DFT results

Q: What does r2SCAN+rVV10 give for monoclinic B2 Be1 O4 (C2/c)?
A: The incompressibility is 59 GPa.